{"compound": "tetragonal BaTiO3(100) with a monoclinic Bi2In4S9(100) overlayer", "method": "r2SCAN+rVV10 with HSE06 band edges", "valence offset (film less substrate) [eV]": 1.58, "conduction offset (film less substrate) [eV]": 0.603}
{"compound": "tetragonal Cu2HgSiTe4(001) with a cubic LiI(100) overlayer", "method": "r2SCAN+rVV10 with HSE06 band edges", "valence offset (film less substrate) [eV]": -1.76, "conduction offset (film less substrate) [eV]": 2.51}
{"compound": "Bi3Ti on amorphous HfO2", "method": "r²SCAN", "remark": "a learned potential made the glass", "work function of the parted electrode [eV]": 3.87, "unrelaxed work of separation [J/m²]": 0.780}
{"compound": "I-42d CuInSe2(110) on F-43m ZnSe(110)", "method": "r2SCAN+rVV10 with HSE06 band edges", "valence offset (film less substrate) [eV]": 0.665, "conduction offset (film less substrate) [eV]": -0.935, "expt.": "the interface of ZnSe with CuInSe2: valence band offset 0.7 eV (in size, ZnSe on CuInSe2, photoemission), conduction band offset 0.84 eV (ZnSe's edge is the higher, from XPS valence offset and band gaps)"}
{"compound": "CNTa4", "space_group": "P-3m1", "method": "r²SCAN", "bulk modulus [GPa]": 281}
{"compound": "hexagonal WN(0001)/trigonal Ta2C(0001), fit 3", "method": "r2SCAN+rVV10", "work of separation [J/m²]": 6.57, "shortest distance across [Å]": 2.64, "contact potential [eV]": 0.420}
{"compound": "ML WSSe (Se side down) on a Mo(111) electrode", "method": "r2SCAN+rVV10 with HSE06 band edges", "remark": "this method failed a lab check: a barrier's change between two contacts, against spectra", "electron barrier [eV]": 0.725, "hole barrier [eV]": 1.20}
{"compound": "P42/nmc HfO2(101) on P63/mmc MoS2(0001)", "method": "r2SCAN+rVV10 with HSE06 band edges", "valence offset (film less substrate) [eV]": -2.39, "conduction offset (film less substrate) [eV]": 2.47, "expt.": "the interface of HfO2 with MoS2: conduction band offset 1.52 eV (HfO2's edge is the higher, monolayer MoS2)"}
{"compound": "monoclinic HfO2(11-1) with a cubic BaSe(100) overlayer", "method": "r2SCAN+rVV10 with HSE06 band edges", "valence offset (film less substrate) [eV]": 2.40, "conduction offset (film less substrate) [eV]": -0.600}
{"compound": "Al0.4375In0.5625As/Al0.0625In0.9375As interface (substrate: InP(001))", "method": "HSE06 + SOC", "electron barrier from the first layer into the second [eV]": -0.522, "hole barrier from the first layer into the second [eV]": -0.306, "calculated first layer's gap [eV]": 1.29, "calculated second layer's gap [eV]": 0.465}
{"compound": "Pb0.5Ca0.5SnO3/NaSbO3 interface (substrate: SrTiO3(001))", "method": "a dielectric-dependent hybrid + SOC", "remark": "this method failed a lab check: barrier for electrons", "electron barrier from the first layer into the second [eV]": -1.83}
{"compound": "α-Al(111)/α-Zn2SiO4(21-31), fit 3", "method": "r2SCAN+rVV10", "shortest distance across [Å]": 1.81, "interface dipole [eV]": -0.0245}
{"compound": "film of NiAl(110) on ZrO2(001) (tetragonal zirconia type)", "method": "r2SCAN+rVV10 with HSE06 band edges", "electron barrier [eV]": 1.03}
{"compound": "orthorhombic Nb2C(011)/ReO3-type ScF3(100)", "method": "r2SCAN+rVV10", "shortest distance across [Å]": 2.20, "interface dipole [eV]": -1.09}
{"compound": "rhombohedral BaSnF6(10-10)/orthorhombic CdP2(100)", "method": "r2SCAN+rVV10", "work of separation [J/m²]": 0.329, "shortest distance across [Å]": 2.53, "interface dipole [eV]": -0.246}
{"compound": "I4/mmm SnF4(001) on F-43m InP(110), fit 2", "method": "r2SCAN+rVV10 with HSE06 band edges", "valence offset (film less substrate) [eV]": -5.28, "conduction offset (film less substrate) [eV]": -1.12}
{"compound": "hexagonal HfB2(0001)/orthorhombic Pd3S(001), fit 3", "method": "r2SCAN+rVV10", "work of separation [J/m²]": 4.52, "shortest distance across [Å]": 2.45, "contact potential [eV]": -0.570}
{"compound": "cubic CdF2(111)/cubic GaP(111)B, fit 2", "method": "r2SCAN+rVV10", "work of separation [J/m²]": 0.824, "shortest distance across [Å]": 2.02, "interface dipole [eV]": -0.433}
{"compound": "PtGe2 on an In2AsP(001) substrate", "method": "r2SCAN with HSE06 band edges", "remark": "this method failed a lab check: a barrier's change between two contacts on one III–V crystal; this method failed a lab check: a barrier's change between two nitrides or other such compounds on Si or Ge", "electron barrier [eV]": 0.191, "hole barrier [eV]": 0.560}
{"compound": "Pt2Ge on a BeTe(001) substrate", "method": "r2SCAN with HSE06 band edges", "remark": "this method failed a lab check: a barrier's change between two contacts on one III–V crystal; this method failed a lab check: a barrier's change between two nitrides or other such compounds on Si or Ge", "electron barrier [eV]": 1.97, "hole barrier [eV]": 0.443}
{"compound": "Hf3InB4", "space_group": "P-6m2", "method": "r²SCAN", "bulk modulus [GPa]": 184}
{"compound": "amorphous Ta0.7Si0.3O2.35 on GaN", "method": "r²SCAN", "remark": "a learned potential made the glass", "insulator density [g/cm³]": 5.44, "insulator's optical permittivity": 3.29}
{"compound": "β-MoTe2(001)/hexagonal K3Sb(0001)", "method": "r2SCAN+rVV10", "remark": "this method failed a lab check: work of separation", "work of separation [J/m²]": 0.439}
{"compound": "monoclinic BiVO4(010) with a cubic SrO(100) overlayer", "method": "r2SCAN+rVV10 with HSE06 band edges", "valence offset (film less substrate) [eV]": 0.0451, "conduction offset (film less substrate) [eV]": 1.68}